Calculated properties

1. Bi$_{2}$Sb$_{2}$Te$_{5}$Se (Pm): PET-OMAD-S+D3(BJ) (machine-learned potential) shear modulus (Hill average) 21.33 GPa, Young's modulus (Hill average) 55.37 GPa, highest zone-centre vibration of the computed cell 163.2 cm⁻¹, energy of mixing from BiSbTe3 and BiSbSe3 in the R3m structure 5.609 meV/atom
2. NiAg$_{3}$Al$_{6}$ (P$\bar{3}$m1): MACE-MPA-0 (machine-learned potential) shear modulus (Hill average) 24.94 GPa, Young's modulus (Hill average) 68.23 GPa, elastic constant C11 133.8 GPa, elastic constant C12 70.63 GPa, elastic constant C13 56.37 GPa, elastic constant C33 142.1 GPa
3. Ni2GaSb (Pmn21): PET-OMat-S (machine-learned potential) shear modulus (Hill average) 33.93 GPa, Young's modulus (Hill average) 91.39 GPa
4. InAlS3 (R32): MACE-MPA-0 (machine-learned potential) shear modulus (Hill average) 29.83 GPa, Young's modulus (Hill average) 79.89 GPa, elastic constant C11 129.9 GPa, elastic constant C12 70.62 GPa, elastic constant C13 52.63 GPa, elastic constant C33 133.9 GPa
5. Y$_{3}$In$_{2}$N$_{5}$ (Immm): MACE-MPA-0 (machine-learned potential) shear modulus (Hill average) 92.90 GPa, Young's modulus (Hill average) 231.9 GPa, highest zone-centre vibration of the computed cell 507.5 cm⁻¹, Poisson's ratio (Hill average) 0.248, longitudinal speed of sound in a polycrystal 6.444 km/s, transverse speed of sound in a polycrystal 3.731 km/s
6. RhCo$_{4}$Ni$_{2}$ (R3m): SevenNet-l3i5 (machine-learned potential) shear modulus (Hill average) 81.54 GPa, Young's modulus (Hill average) 217.4 GPa, elastic constant C11 366.3 GPa, elastic constant C12 169.3 GPa, elastic constant C13 128.9 GPa, elastic constant C33 366.1 GPa
7. Al$_{6}$As$_{2}$PSb$_{3}$ (Cm): SevenNet-l3i5 (machine-learned potential) shear modulus (Hill average) 24.33 GPa, Young's modulus (Hill average) 63.93 GPa, highest zone-centre vibration of the computed cell 361.2 cm⁻¹, energy of mixing from Al2AsSb and Al2PSb in the R3m structure -0.629 meV/atom
8. InGa2Al4PAs6 (Cm): GFN1-xTB (tight binding) shear modulus (Hill average) 26.95 GPa, Young's modulus (Hill average) 70.98 GPa, highest zone-centre vibration of the computed cell 401.3 cm⁻¹
9. Au5CuSn6 (P-3m1): PET-OMAD-S (machine-learned potential) shear modulus (Hill average) 25.77 GPa, Young's modulus (Hill average) 70.24 GPa, elastic constant C11 110.5 GPa, elastic constant C12 73.75 GPa, elastic constant C13 62.48 GPa, elastic constant C33 152.9 GPa
10. Hf$_{4}$SeS$_{7}$ (P3m1): SevenNet-l3i5+D3(BJ) (machine-learned potential) shear modulus (Hill average) 27.01 GPa, Young's modulus (Hill average) 66.63 GPa, highest zone-centre vibration of the computed cell 333.3 cm⁻¹, energy of mixing from HfS2 and HfSe2 in the P-3m1 structure 2.625 meV/atom
11. SnGe$_{2}$O$_{6}$ (C2): rigid-ion Morse (force field) shear modulus (Hill average) 13.45 GPa, Young's modulus (Hill average) 27.12 GPa, Poisson's ratio (Hill average) 0.008, longitudinal speed of sound in a polycrystal 2.724 km/s, transverse speed of sound in a polycrystal 1.918 km/s, elastic Debye temperature 235.7 K
12. In2AlBO6 (R32): DFT-PBE shear modulus (Hill average) 51.92 GPa, Young's modulus (Hill average) 138.2 GPa, highest zone-centre vibration of the computed cell 1085 cm⁻¹, Poisson's ratio (Hill average) 0.331, longitudinal speed of sound in a polycrystal 6.319 km/s, transverse speed of sound in a polycrystal 3.179 km/s
13. Ge$_{3}$C (P3m1): PET-OMat-S (machine-learned potential) shear modulus (Hill average) 47.84 GPa, Young's modulus (Hill average) 119.8 GPa, elastic constant C11 131.1 GPa, elastic constant C12 46.60 GPa, elastic constant C13 46.81 GPa, elastic constant C33 193.9 GPa
14. Li$_{4}$Ga$_{4}$Si$_{3}$Ge (P$\bar{4}$3m): PET-OMat-S (machine-learned potential) shear modulus (Hill average) 44.70 GPa, Young's modulus (Hill average) 108.7 GPa, highest zone-centre vibration of the computed cell 342.3 cm⁻¹, energy of mixing from LiGaSi and LiGaGe in the F-43m structure 1.717 meV/atom, Poisson's ratio (Hill average) 0.216, longitudinal speed of sound in a polycrystal 5.747 km/s
15. Bi$_{2}$Sb$_{2}$Se$_{3}$Te$_{3}$ (Cm): SevenNet-l3i5+D3(BJ) (machine-learned potential) shear modulus (Hill average) 15.46 GPa, Young's modulus (Hill average) 40.83 GPa, Poisson's ratio (Hill average) 0.321
16. Ta$_{3}$Fe (Fm$\bar{3}$m): PET-OMat-S (machine-learned potential) shear modulus (Hill average) 61.85 GPa, Young's modulus (Hill average) 168.0 GPa, energy of mixing from Ta and Fe in the Im-3m structure 21.86 meV/atom, Poisson's ratio (Hill average) 0.358, longitudinal speed of sound in a polycrystal 4.262 km/s, transverse speed of sound in a polycrystal 2.006 km/s